* barium metaniobate (BaNb2O6) (space group #20), holes: HSE06+SOC (remark: The holes are so heavy that they may hop rather than move in bands, which the calculation assumes) Seebeck coefficient at 900 K (doping 1e+18 per cm³) 819 μV/K, Seebeck coefficient at 900 K (doping 1e+19 per cm³) 621 μV/K, Seebeck coefficient at 900 K (doping 1e+20 per cm³) 423 μV/K, Seebeck coefficient at 900 K (doping 1e+21 per cm³) 226 μV/K
* TeSe2 (space group #4), mobile electrons: r2SCAN+SOC (remark: The undoped crystal's own electrons and holes change the coefficient by 10 μV/K or more up to 10¹⁹ per cm³ at 900 K, and the second set's often at heavier doping and lower temperature too. Those values hang on the gap, and on giving electrons and holes the same relaxation time. r2SCAN usually makes a gap too narrow. HSE06 gives these bands a gap of 1.25 eV) Seebeck coefficient at 900 K (doping 1e+18 per cm³) -259 μV/K, Seebeck coefficient at 900 K (doping 1e+19 per cm³) -486 μV/K, Seebeck coefficient at 900 K (doping 1e+20 per cm³) -302 μV/K, Seebeck coefficient at 900 K (doping 1e+21 per cm³) -124 μV/K